DFT results

layered lithium niobite, -1.2% uniaxial strain along [11-20] / HSE / mean ε_trans 0.241 %
tetragonal WO3 in P4/ncc, -0.75% uniaxial strain along [001] / GGA-PBEsol (remark: doubtful: the reference from which the result counts may be unsound) / mean ε_trans -1.015 %
tin ditelluride in P6₃mc, +3% uniaxial strain along [0001] / r2SCAN+D3(BJ) / mean ε_trans -0.594 %
RbMg₄Sb₃ in P4/mmm, +0.5% uniaxial strain along [001] / HSE / mean ε_trans -0.059 %
Ta₅Nb₄ in I4/mmm, -1.5% uniaxial strain along [001] / r²SCAN / mean ε_trans 0.555 %
hexagonal iron germanide in P6/mmm, +1.6% uniaxial strain along [11-20] / GGA-PBEsol / mean ε_trans -0.494 %
Ruddlesden-Popper Ba₄Zr₃S₁₀ in I4/mmm, -1.5% uniaxial strain along [110] / HSE / mean ε_trans 0.448 %
PtRhNiAl₃ in P4mm, +1.2% uniaxial strain along [110] / r²SCAN / mean ε_trans -0.414 %